Calculations on Bi2GeS4 (R-3m) with HSE06 yield a calculated minimum direct band gap of 1.27 eV and a calculated band-gap energy (incl. SOC) of 0.79 eV.
With HSE06, we obtain for LuZnAsO (R-3m) a calculated energy band gap of 1.16 eV.
Calculations on the (20-23) surface of ScHf (P-6m2) with r²SCAN yield a surface energy σ of 1.68 J m⁻².
Calculations on Ag21Cu3Si7BO32 (R3) with r²SCAN yield a mass density of 6.57 g/cm3, a signed distance to the hull of all other phases (positive above) of 66 meV/atom, an energy of cohesion of 4.35 eV/atom and a DOS at the Fermi level of 0.31 per eV per atom.